- BaCuInSi2 (I-4m2): PBEsol lowest optical-branch frequency at the BZ center (negative for an imaginary mode) 37.34 cm^-1
- Ca4Cu3AuGa2 (Cm), +1% biaxial strain in the (001) plane: PET-MAD-S 1.6 (machine-learned potential) lowest optical-branch frequency at the BZ center (negative for an imaginary mode) 59.40 cm^-1
- AgZn2Zr3 (P4/mmm), under biaxial strain of -0.8% in the (001) plane: PET-MAD-S 1.6 (machine-learned potential) mean atomic volume 18.9 Å^3/atom
- CsCdP (P4/nmm): r2SCAN lowest optical-branch frequency at the BZ center (negative for an imaginary mode) 57.86 cm^-1, direction-averaged lattice contribution to the thermal conductivity at 300 K 2.139 W/m-K, lattice thermal conductivity perpendicular to the c axis at 300 K 2.752 W/m-K, lattice thermal conductivity in the c direction at 300 K 0.915 W/m-K, directionally averaged lattice thermal conductivity at 300 K without isotope scattering 2.160 W/m-K
- Cu2InSn4 (R-3m), under biaxial strain of +2% in the (11-20) plane: HSE06 mean atomic volume 23.6 Å^3/atom
- Al2GeMgN4 (Pm): mBEEF mh* (harmonic average over directions) 1.198 m_0
- BrI (P2_1/c), pressurized to 4 GPa: BEEF-vdW (remark: without LO-TO splitting) highest Γ-point phonon frequency 215 cm^-1
- CoPd5 (P-62m), +2.25% biaxial strain in the (10-10) plane, other dimensions held: LDA average DOS within approximately ±0.2 eV of the Fermi level 1.535 states/eV per atom, degree of spin polarisation around EF -68.28 %, highest spin moment of any atom 2.134 μB
- LaNiSi (I41md): MACE-MPA-0 (machine-learned potential) ΔEf -0.73 eV atom⁻¹
- TiRu3C2N2 (I4/mmm): rev-vdW-DF2 average DOS within approximately ±0.2 eV of the Fermi level 0.983 states/eV per atom
- ordered TiPtGe0.75Si0.25 (Pmm2): r2SCAN mh* (harmonic average over directions) 0.634 m_0
- ZnGaSnBi2Sb (Imm2): AM05 ΔE_mix vs. Imm2 ZnGaSnSb3 and Imm2 ZnGaSnBi3 -2.633 meV/atom
- Hf3MgN (Pm-3m): N12 average DOS within approximately ±0.2 eV of the Fermi level 0.477 states/eV per atom, GH 84.19 GPa, Hill-averaged Young's modulus 212.8 GPa, C11 256.6 GPa, C12 97.17 GPa, C44 87.30 GPa
- Y3O (P6322): r2SCAN average DOS within approximately ±0.2 eV of the Fermi level 1.204 states/eV per atom
- LaS4Tl2Y (P2/m): vdW-DF-cx calculated band gap 1.66 eV
- Ag3La2Pt4Zn (C222), under biaxial strain of +1% in the (100) plane: SevenNet-l3i5 (machine-learned potential) (remark: without LO-TO splitting) highest Γ-point phonon frequency 169 cm^-1
- Al6HfOs3Ti2 (Imm2): MACE-MPA-0 (machine-learned potential) (remark: doubtful: it relaxed to a cell whose proportions differ from the given one's by over 8%) ΔEf -0.43 eV atom⁻¹
- CaI4Sn (C2/m): rVV10 mean atomic volume 40.8 Å^3/atom
- BaC2MgN4 (P2/m): PBEsol (remark: doubtful: the cell and its end members may not have kept one structure) ΔE_mix vs. R-3m MgCN2 and R-3m BaCN2 93.11 meV/atom
- NiPd7 (Fm-3m): HSE06 net magnetic moment μ 0.48 μ_B/atom
- GaIn5Sb6 (P31m): r2SCANh calculated band gap 0.37 eV
- Y4HfZrZn6 (C2/m): r2SCAN average DOS within approximately ±0.4 eV of the Fermi level 0.815 states/eV per atom, max. Γ phonon freq. (computed cell) 188.0 cm^-1, ΔE_mix vs. P-3m1 Y2ZrZn3 and P-3m1 Y2HfZn3 -0.519 meV/atom
- IrAsTe (Pmn21), +1% biaxial strain in the (100) plane: SevenNet-0 (machine-learned potential) lowest optical-branch frequency at the BZ center (negative for an imaginary mode) 51.08 cm^-1
- Ag3FrRb2Sb2 (R-3m): rev-vdW-DF2 calculated Eg (direct) 1.230 eV